Calculated properties

Calculations on the (10-10) surface of Cs2SrMnBr6 (P-3m1) (6.7 Å film) with PBEsol+DMFT yield a largest lasting moment of a d shell in the paramagnet of 4.879 μB and a largest instantaneous moment of a d shell of 4.891 μB.
Calculations on Ni2Co5Ge4 (P3m1, trigonal) with PBEsol+DMFT yield a largest lasting moment of a d shell in the paramagnet of 0.836 μB and a largest instantaneous moment of a d shell of 1.597 μB.
Calculations on a zinc atom occupying an aluminum lattice site (ZnAl) in Al2CoFe (P4/mmm, tetragonal) (1/16 substitution) with PBEsol+DMFT yield a largest lasting moment of a d shell in the paramagnet of 0.684 μB and a largest instantaneous moment of a d shell of 1.750 μB.
Calculations on epsilon-Al8Fe5 with PBEsol+DMFT yield a largest lasting moment of a d shell in the paramagnet of 1.312 μB and a largest instantaneous moment of a d shell of 2.055 μB.
Calculations on a manganese atom occupying a hafnium lattice site (Mn_Hf) in ordered Hf0.5Zr0.5V2 (F-43m, cubic) (1/4 substitution) with PBEsol+DMFT yield a largest lasting moment of a d shell in the paramagnet of 1.827 μB and a largest instantaneous moment of a d shell of 2.810 μB.
With PBEsol+DMFT, we obtain for a (100) film of Hf2IrCo2 (about 10 Å thick (on the ordered crystal's own axes), with Ru for the outermost Co) a largest lasting moment of a d shell in the paramagnet of 0.213 μB, a largest instantaneous moment of a d shell of 1.514 μB and a mass enhancement of the quasiparticles of 1.227.
Calculations on a ruthenium atom occupying a gallium lattice site (RuGa) in chalcopyrite GaAgSe2 (I-42d, tetragonal) (1/10 substitution) with PBEsol+DMFT yield a largest lasting moment of a d shell in the paramagnet of 0.792 μB and a largest instantaneous moment of a d shell of 1.578 μB.
Calculations on the (100) facet of Bi4Ni (P4/nbm, tetragonal) (9.7 Å thick film) with PBEsol+DMFT yield a largest lasting moment of a d shell in the paramagnet of 0.045 μB, a largest instantaneous moment of a d shell of 0.981 μB and a mass enhancement of the quasiparticles of 1.068.
Calculations on AlFeMnW (F-43m, cubic) with PBEsol+DMFT yield a largest lasting moment of a d shell in the paramagnet of 0.108 μB, a largest instantaneous moment of a d shell of 1.770 μB and a mass enhancement of the quasiparticles of 1.215.
Calculations on Sn2Ni4SeS5 (Cm) with PBEsol+DMFT yield a largest lasting moment of a d shell in the paramagnet of 0.432 μB, a largest instantaneous moment of a d shell of 1.136 μB and a mass enhancement of the quasiparticles of 1.435.
With PBEsol+DMFT, we obtain for a sulfur atom occupying an oxygen lattice site (SO) (site 1 of 3) in MnScO3 (P21/c, monoclinic) (1/24 substitution) (remark: not the ground state) a largest lasting moment of a d shell in the paramagnet of 3.922 μB and a largest instantaneous moment of a d shell of 4.019 μB.
With PBEsol+DMFT, we obtain for a molybdenum atom occupying a manganese lattice site (MoMn) (next to 7 Al and 5 Mn) in gamma2-Al8Mn5 (R3m, rhombohedral) (1/10 substitution) a largest lasting moment of a d shell in the paramagnet of 2.296 μB and a largest instantaneous moment of a d shell of 2.854 μB.
With PBEsol+DMFT, we obtain for a (110) film of MnMoV2 (~8 Å thick) a largest lasting moment of a d shell in the paramagnet of 0.582 μB, a largest instantaneous moment of a d shell of 2.164 μB and a mass enhancement of the quasiparticles of 1.364.
Calculations on NiGaSi2O6 (R3) with PBEsol+DMFT yield a largest lasting moment of a d shell in the paramagnet of 0.962 μB and a largest instantaneous moment of a d shell of 1.011 μB.
Calculations on Ag substituting for Si (site 1 of 3) in Fe11Si5 (Pm-3m) (1 in 10) with PBEsol+DMFT yield a largest lasting moment of a d shell in the paramagnet of 2.303 μB and a largest instantaneous moment of a d shell of 2.580 μB.
Calculations on RbMnP (P4/nmm) with PBEsol+DMFT yield a largest lasting moment of a d shell in the paramagnet of 1.847 μB and a largest instantaneous moment of a d shell of 2.563 μB.
Calculations on a nickel atom occupying a gallium lattice site (NiGa) in Heusler GaMnCo2 (12.5% Ni doping) with PBEsol+DMFT yield a largest lasting moment of a d shell in the paramagnet of 3.200 μB and a largest instantaneous moment of a d shell of 3.433 μB.
Calculations on the (010) facet of WNiO4 (P21/c, monoclinic) (4.7 Å thick film) with PBEsol+DMFT yield a largest lasting moment of a d shell in the paramagnet of 1.880 μB and a largest instantaneous moment of a d shell of 1.918 μB.
With PBEsol+DMFT, we obtain for Hf3RhAu2Al3 (P-62m) a largest lasting moment of a d shell in the paramagnet of 0.000 μB, a largest instantaneous moment of a d shell of 1.172 μB and a mass enhancement of the quasiparticles of 1.007.
Calculations on Ag3Au12Cr (P4/mmm, tetragonal) with PBEsol+DMFT yield a largest lasting moment of a d shell in the paramagnet of 4.426 μB and a largest instantaneous moment of a d shell of 4.494 μB.
With PBEsol+DMFT, we obtain for Co substituting for Mg (6-fold site) in Mg2SiO4 (Cmc21) (12.5% Co) a largest lasting moment of a d shell in the paramagnet of 2.858 μB and a largest instantaneous moment of a d shell of 2.883 μB.
Calculations on the (100) facet of GaPd2Mn (I4/mmm, tetragonal) (5.9 Å thick film) with PBEsol+DMFT yield a largest lasting moment of a d shell in the paramagnet of 4.074 μB and a largest instantaneous moment of a d shell of 4.127 μB.
Calculations on TiRu2NiAlSi (I4mm) with PBEsol+DMFT yield a largest lasting moment of a d shell in the paramagnet of 0.081 μB, a largest instantaneous moment of a d shell of 1.562 μB and a mass enhancement of the quasiparticles of 1.151.
Calculations on a chlorine atom occupying a selenium lattice site (ClSe) (site 5 of 5) in ordered Hf0.75Ti0.25Se1.25Te0.75 (P3m1, trigonal) (20% Cl doping) with PBEsol+DMFT yield a largest lasting moment of a d shell in the paramagnet of 0.144 μB and a largest instantaneous moment of a d shell of 1.516 μB.